Relaxed structures from a DFT study of the gas-phase insertion InF3 + GeH2 → In(GeH2F)F2

They can include metastable forms and fragments. Learned potentials proposed many of the starting structures.

A free molecule (3 F, 1 Ge, 2 H and 1 In atoms, singlet), relaxed in ωB97X-D3(BJ):
7
pbc="F F F"
In -0.958 -0.855 0.447
F -1.819 -0.805 2.187
F -1.812 -2.271 -0.572
F 0.078 2.04 -0.987
Ge 0.937 0.656 -0.35
H 1.828 1.171 0.785
H 1.745 0.065 -1.509
